When Hf₆ZnAs₂ (P-62m, No. 189) is calculated with r²SCAN, the CIELAB lightness L* is 78, the redness (a*) is 0.00, the CIE b* is 5 and the chroma C* is 5.
When MgRh₄Zn₈ (I4/mmm, No. 139) is calculated with r²SCAN, the CIELAB lightness L* is 75, the redness (a*) is 2, the CIE b* is 7 and the chroma C* is 8.
When AuSnTe (Pca21) is calculated with r2SCAN+rVV10, the CIELAB lightness L* is 80, the redness (a*) is 2, the CIE b* is -1 and the chroma C* is 2.
When MgAgAl₄ (C2/m, No. 12) is calculated with r²SCAN, the CIELAB lightness L* is 91, the redness (a*) is 0.00, the CIE b* is -4 and the chroma C* is 4.